Compound & System & Method & Remark & Mean polar displacement of Ti along a [Å] & Mean polar displacement of Ti along b [Å] & Mean polar displacement of Ti along c [Å] & Ionic polarization from formal charges [μC/cm²] \\
\hline
rutile-structured TiO2 with Al-for-Ti and F-for-O substitutions (1 and 1, respectively, per 8-f.u. supercell) & lowest arrangement found, (001) film at 0% biaxial strain, space group Cm, the ideal rutile cell's axes a ≤ b & r2SCAN+rVV10 & not checked against measurements; undoped rutile TiO2 comes out much too soft; includes local shifts around the defects & 0.013 & 0.013 & 0.052 & 9.2 \\